DFT results

According to LC-ωPBE-D3(BJ)/SMD//B3LYP-D4, the aqueous cleavage of the Si-O bond of SiF3-OSi(OH)2F (a cluster model of SiO2) by water (3 further explicit waters, in pure water, associative path) (remark: this method missed its lab check; in ωB97M-V/SMD it lies below a neighboring minimum, so is no barrier from that side) has a ΔG‡ for H transfer via TS3 measured from the separated reactants at 25 °C of 17.9 kJ mol⁻¹.